DFT results

Compound, Symmetry, Method, Result
CoNiKCl6, No. 149, r2SCAN+U+rVV10, energy above hull 76 meV/atom; density 2.81 g/cm³
ZnAg2Sc3, No. 123, r2SCAN, states at the Fermi level 0.69 per eV per atom
MgSc6Te2, No. 189, r2SCAN, magnetisation 0.085 T; spin polarisation at Fermi level 12 %
AuRh2Mg3, No. 123, r2SCAN, reflectance (450 nm) 57 %; reflectance (550 nm) 63 %; reflectance (633 nm) 67 %; reflectance (650 nm) 67 %
ScTiCoNi, F-43m, r2SCAN + spin-orbit coupling, spin magnetisation 0.35 T
MnZnRb2F6, No. 225, r2SCAN+U, nearest neighbours (Zn–F) 2.05 Å; nearest neighbours (Mn–F) 2.13 Å; nearest neighbours (Rb–F) 2.95 Å
InNi2GeO6, No. 1, r2SCAN+U, elastic constant (C44) 82.7 GPa; elastic constant (C55) 80.5 GPa; elastic constant (C66) 94.8 GPa; elastic constant (C14) -1.7 GPa; elastic constant (C15) 10.0 GPa; elastic constant (C16) 11.0 GPa
Sr2Rh4PdSn3, P-4m2, r2SCAN, reflectance (450 nm) 50 %; reflectance (550 nm) 53 %; reflectance (633 nm) 52 %; reflectance (650 nm) 53 %